Calculated properties

When Mg on Si's site in diamond cubic Si (Fd-3m) (charge -2) is calculated with DFT (PBEsol), the nearest-neighbor Mg–Si distance (4 Si atoms) is 2.48 angstrom and the k_stretch(Mg–Si) for the 4 nearest Si atoms is 6.3 eV/Å².

We ran r2SCAN+rVV10 on the reaction [CH3O3S]* + Ru(tmm)(CO)3 → [CH3O3S]Ru(tmm)(CO)2* + CO (Ru(tmm)(CO)3 = tricarbonyl(trimethylenemethane)ruthenium) at a full inhibitor layer of methanesulfonic acid (bound by MeSO3H + OH* → CH3SO3* + H2O; 3.4 per nm²), less one molecule per cell, on a-SiO₂ slab with 4.1 surface OH per nm² (1.45 nm² periodic slab model) (remark: an unconfirmed saddle; one patch of a glass that a learned potential made; the slab has a lower form) and found that its Ru–O distance between the reacting atoms in the transition state is 2.82 angstrom and its Ru–C distance between the reacting atoms in the transition state is 3.05 angstrom.

When a Ti substitutional on Al (Ti_Al) in wurtzite aluminium nitride (#186) is calculated with r2SCAN meta-GGA, the d_NN(Ti–N) at q = +1 is 1.92 angstrom, the Ti off-site displacement, q = +1 is 0.04 angstrom, the d_NN(Ti–N) at q = 0 is 1.96 angstrom, the Ti off-site displacement, q = 0 is 0.12 angstrom, the d_NN(Ti–N) at q = -1 is 2.07 angstrom and the Ti off-site displacement, q = -1 is 0.26 angstrom.

We ran DFT (PBEsol) on a random distribution of interstitial oxygen in scandium trialuminide (Al₃Sc) (#221) (concentration of 5.8 per 100 host sites) and found that its typical spacing from one oxygen atom to the closest other oxygen atom is 3.74 angstrom, its typical d_NN(O→Sc) is 2.12 angstrom, its typical d_NN(O→Al) is 1.83 angstrom, its typical spacing from one scandium atom to the closest other scandium atom is 4.02 angstrom, its typical d_NN(Sc→Al) is 2.84 angstrom and its typical spacing from one aluminum atom to the closest other aluminum atom is 2.84 angstrom.

We ran r2SCAN+rVV10 on the etch step (*N)3SiF + H2O(g) → (*N)2SiF(OH) + *NH (H2O breaking the Si-N back bond) on amorphous Si3N4 with 4.3 NH2 and 4.3 NH per nm² (initial bond lengths at one Si site: Si–F 1.59 Å, Si–N 1.73, 1.76, 1.78 Å, cell area 1.16 nm²) (remark: one patch of a glass that a learned potential made; one site of one small amorphous model; the surface is metastable, as it has a lower form) and found that its silicon-oxygen distance in the transition-state geometry, for the bond that forms is 1.85 angstrom, its nitrogen-hydrogen distance in the transition-state geometry, for the bond that forms is 1.47 angstrom, its O-H separation at the saddle point (bond broken in the reaction) is 1.08 angstrom, its Si-N separation at the saddle point (bond broken in the reaction) is 2.24 angstrom and its lower bound on the magnitude of the transition-state imaginary frequency is 400 1/cm.

We ran HSE06 (relaxed in HSE06) on a substitutional fluorine impurity (F_O) in an amorphous oxide of In and Ga in the atomic ratio 1:5 (O site, d(Ga–O) = 1.87, 1.91, 1.92 Å in the defect-free cell) (remark: a learned potential made the glass; not checked against measurements; one site in one model; includes a lasting rearrangement of the glass) and found that its energy of reaction of ½F₂ with the oxygen vacancy of charge 0 to give a filled site of charge +1 (Fermi level at the bottom of the conduction band, negative if energetically favourable) is -4.30 eV and its energy of reaction of ½F₂ with the oxygen vacancy of charge +2 to give a filled site of charge +1 (Fermi level at the bottom of the conduction band, negative if energetically favourable) is -4.04 eV.

We ran r2SCAN meta-GGA on a vacancy–vacancy defect pair (v_O–v_O) in disilicon dinitride oxide (Si₂N₂O) (#36) (defect charge of -2) (remark: such values missed their lab check) and found that its N 1s binding energy shift from the defect-free crystal in the initial-state approximation, for one atom 3.5 Å from the defect centre (lower value of 2 site types at this distance) is -1.58 eV, its initial-state chemical shift of the nitrogen 1s binding energy, referenced to the perfect lattice, for the atom with the higher value of 2 distinct kinds lying 3.5 Å from the centre of the defect is -1.42 eV, its N 1s binding energy shift from the defect-free crystal in the initial-state approximation, for one atom 3.7 Å from the defect centre (lower value of 2 site types at this distance) is -1.62 eV, its initial-state chemical shift of the nitrogen 1s binding energy, referenced to the perfect lattice, for the atom with the higher value of 2 distinct kinds lying 3.7 Å from the centre of the defect is -1.46 eV and its initial-state O 1s core-level shift ΔE_B with respect to the perfect crystal for the atom at 3.9 Å from the defect centre is -1.20 eV.

We ran r2SCAN meta-GGA on P substituting for W at the (103)[010] symmetric tilt grain boundary in C11b WSi2 (substituting for W 2.1 Å from the boundary plane, one solute atom per 1.00 nm²) (remark: not checked against measurements) and found that its E_seg vs. substitutional solute in bulk WSi₂ (E_seg < 0: segregation favored) is -1.57 eV.

When the bond scission of adsorbed CH₃CH₂CHC that gives CH₃CHCHC* and H* on tungsten (110) is calculated with RPBE//rev-vdW-DF2 (remark: not checked against measurements), the reaction energy for separately adsorbed reactants and products is -0.33 eV.

We ran PBEsol on r2SCAN+rVV10 geometries on an isolated slab with 3 metal-atom layers built from bulk P42/nmc HfO₂ in the (101) orientation (indexed with a = 3.6 Å, b = 3.6 Å, c = 5.2 Å, coverage of 4 H₂O per 45 Å² on each surface) (remark: the same calculation in r2SCAN+rVV10 missed its lab check; it may have no barrier to the lower form; only metastable) and found that its surface energy γ (mean of both faces, relative to the crystal and free H2O at 0 K) is -0.35 J/m^2 and its adsorption energy per H₂O relative to the bare film (negative if favorable) is -1.103 eV.

When a zb-GaN supercell with Zn substituted at 18.8% of the cation positions and 6.25% of the N positions emptied to compensate (stress-free, Ga₃₉Zn₉N₄₅ SQS supercell, one configuration) is calculated with r2SCAN meta-GGA (remark: not checked against measurements), the ΔE relative to wurtzite is 32.1 meV per formula unit.

We ran r2SCAN+rVV10 with HSE06 band edges on an interstitial Zn atom (Znᵢ) in 2H-molybdenum(IV) selenide (using elemental reference phases for the atomic chemical potentials) (remark: a lower state may be missing; not checked against measurements) and found that its midgap formation energy is 1.55 eV and its favored charge state for the Fermi level at the gap center is 1 e.

When an isolated pair of neutral Co and Mo atoms (lowest electronic state found) is calculated with scalar-relativistic r2SCAN, the highest occupied orbital eigenvalue ε_H at 0.6 Å is -3.81 eV, the highest occupied orbital eigenvalue ε_H at 0.7 Å is -4.14 eV, the highest occupied orbital eigenvalue ε_H at 0.8 Å is -4.20 eV, the highest occupied orbital eigenvalue ε_H at 0.9 Å is -3.61 eV, the highest occupied orbital eigenvalue ε_H at 1 Å is -3.56 eV and the highest occupied orbital eigenvalue ε_H at 1.1 Å is -3.49 eV.

We ran rev-vdW-DF2//r2SCAN+rVV10 on a full inhibitor layer of pyridine (bound by pyridine → C5H4N* + H*) on model native oxide of Mo: a-MoO₃, 4.1 OH nm⁻² (grafting density 2.0 molecules/nm², 1.46 nm² simulation cell) (remark: r2SCAN+rVV10 missed its lab check on layers' densities and losses; its electronic state is in doubt; not fully relaxed; one more molecule would fit; one patch of a glass that a learned potential made; sensitive to the site; some protons have moved; this layer may not form) and found that its average reaction energy per molecule is -1.01 eV and its reaction energy for re-adsorption of the most weakly bound molecule is -0.49 eV.

We ran r2SCAN meta-GGA on an O atom (bonded to 2 In and 2 Zn; 2.93 Å from the defect) at an O vacancy (charge 0; the missing O was bonded to 3 In and 1 Zn; nearest metals Zn at 1.8 Å, In at 2.0 Å, In at 2.5 Å, In at 2.7 Å and Zn at 2.8 Å) in amorphous In-Zn-O with In:Zn = 1:1 (remark: not checked against measurements; a learned potential made the glass; with the core hole its sign may differ) and found that its O 1s XPS binding energy shift (initial-state approximation) referenced to the mean of all O sites in the defect-free film is -0.23 eV and its initial-state O 1s core-level shift (CLS) from the same atom's binding energy in the pristine structure is 0.04 eV.

We ran ωB97M-V//ωB97X-D3(BJ) on the gas-phase dissociation Se(NMe2) → Se + NMe2 (remark: not checked against measurements) and found that its bond dissociation energy D_0 is 2.45 eV.

We ran RPBE ΔSCF on r2SCAN+rVV10 geometries on a Si atom (in C3H9Si; bonded to 3 C, and to 3 Mo of the surface) of the adsorbed product of the step SiHMe3 → SiMe3* + H* on bare Mo(110) (coverage 0.89 per nm²) (remark: not checked against measurements; the product may have lower forms) and found that its core-level Si 2p3/2 binding-energy shift (relative to Si bonded to H and 3 C in gaseous SiHMe3, after adding the adsorbate-free surface's work function) is -1.64 eV.

We ran transition-state theory on r2SCAN+rVV10 on HfCl4 adsorbed on a full inhibitor layer of acetic acid (bound by AcOH → C2H3O2* + ½ H2; 7.6 per nm²), less one molecule per cell, on bare (0001) face of ruthenium (at a gas pressure of 10 Pa, in a 1.57 nm² simulation cell) (remark: not checked against measurements; the inhibitors move aside, over an unknown barrier; with estimated vibrations) and found that its log₁₀ of the equilibrium fractional surface coverage of the undissociated molecule at 250 °C, reactions excluded is -1.4.

We ran DFT-LDA on tetragonal HfO₂:Ga,Nb (P42/nmc, 12.5% Ga and 12.5% Nb relative to all cations) (stress-free, Hf₂₄Ga₄Nb₄O₆₄ SQS supercell, one configuration) (remark: not checked against measurements; the tetragonal cell is distorted, and is tetragonal only on average) and found that its computed electronic band gap (counting any defect levels) is 3.22 eV.

When the initial uptake of tetrakis(tert-butoxo)hafnium after the inhibitor acetylacetone (enol) (100 Pa; a layer with a one-molecule gap in each cell wherever it stays) on bare W(110) against amorphous Si₃N₄ having 4.3 NH₂ and 4.3 NH sites per nm² (p_precursor = 10 Pa) is calculated with transition-state theory on r2SCAN+rVV10 (no better than guessing on published processes) (remark: this method missed its lab check on sticking probabilities; first steps on ideal surfaces, not a film's selectivity; one patch of a glass that a learned potential made; the slab has a lower form; this approach missed its lab check on selectivity; uptake on W(110) is rough), the log10[uptake rate on W(110) / uptake rate on Si₃N₄] at 150 °C is -4.0, the log10[uptake rate on W(110) / uptake rate on Si₃N₄] at 250 °C is -4.1 and the log10[uptake rate on W(110) / uptake rate on Si₃N₄] at 350 °C is -3.5.

We ran RPBE ΔSCF on r2SCAN+rVV10 geometries on an N atom (bonded to 2 C and Hf, and to Ti of the surface; N-C 1.46 Å, N-Hf 2.10 Å, N-surface Ti 2.39 Å) of intact adsorbed Hf(NMe2)4 on pristine TiN (100) facet (coverage 0.86 × 10¹⁴ cm⁻²) (remark: its lab check passed, but had no case like this; the hole is probably overscreened in this small cell) and found that its E_B(N 1s) (E_F = 0, calibrated to one experimental line) is 399.46 eV and its XPS chemical shift of N 1s from the substrate component is 2.25 eV.

When a Zn atom (bonded to 4 O at 1.94 to 2.02 Å) in amorphous In-Zn oxide (In:Zn = 1:3) (defect-free, quenched sample 1) is calculated with HSE06 on r2SCAN geometries (remark: such values missed their lab check; a learned potential made the glass), the ⁶⁷Zn quadrupolar coupling constant C_Q is 16.2 MHz.

We ran LDA on r2SCAN+rVV10 geometries on an orthorhombic (Pca2_1) Hf₀.₅Zr₀.₅O₂(001) ferroelectric capacitor with Ti-terminated TiN(111) electrodes at zero bias (8 cation planes thick, ordered alloy, rock-salt TiN strained to fit the film, abrupt single-domain model, polarization counted from cubic fluorite, polarized from bottom to top, with one O moved from the film's outermost layer into the electrode at the bottom interface, one per 79 Å², neutral cell) (remark: not checked against measurements; an electrode reconstructed; the vacancy moved or changed its form; the defect is spread over several sites; an unfinished lab check has two electrodes in the wrong order; the film became distorted at an interface) and found that its energy cost of moving the O atom from the film into the electrode is 0.43 eV.

We ran ωB97M-V//ωB97X-D3(BJ) on gaseous RhFCl⁺ (triplet, cation of: chlorofluororhodium) (remark: the singlet is spin-contaminated, so the true gap is probably about twice this; a ground state's spin is unsure) and found that its singlet–triplet electronic energy gap (E_S − E_T) is 0.29 eV.